Calculated properties

* tungsten mononitride [Pnma, No. 62]: RPA@r2SCAN formation energy -0.21 eV/atom [experimental value: WN (δ, WC-type, P-6m2): formation enthalpy = -24.5 kJ/mol, or -0.127 eV/atom (298 K)]
* BeHgGe2As4 [Ama2, No. 40]: PBEsol formation energy -0.03 eV/atom
* Y3Pd2Mg [P4/mmm, No. 123]: SevenNet-0 (machine-learned potential) formation energy -0.63 eV/atom
* TaIrCoCu [F-43m, No. 216]: PBEsol formation energy -0.24 eV/atom
* CdHg3MgSe5 [C222, No. 21]: MACE-MPA-0 (machine-learned potential) formation energy -0.50 eV/atom
* W2IrPtNi2 [P4mm, No. 99]: HSE06 formation energy 0.06 eV/atom
* In2Cu3 [R-3m, No. 166]: PBEsol formation energy 0.25 eV/atom
* RuAg2Cu3 [P3m1, No. 156]: r2SCAN (remark: doubtful: it includes the strain energy of another functional's geometry) formation energy 0.24 eV/atom